Computed values

When interfacial Sn in the Ru(0001)/N-TiN(111) coincidence interface (N-terminated TiN) (areal solute density 1/1.01 nm⁻², commensurate 16:13 surface cells, θ = 13.9°, ε(TiN) = 0.3%, 0.3%) is calculated with r²SCAN (remark: not checked against measurements; an idealized interface, with no sites tried inside the TiN), the free-surface segregation energy in ruthenium, solute on the Ru fracture surface, referenced to a bulk substitutional site (negative if bound) is -2.46 eV.
We ran r²SCAN on the Cl atom at the [1-210]-axis symmetric tilt grain boundary on the (20-21) plane of hcp Ru (solute coverage of one atom per 0.72 nm²) (remark: not checked against measurements; the host has moments that may be an artifact) and found that its energy change on moving the solute from a substitutional site in bulk Ru to its most stable site on either fracture surface is -6.55 eV.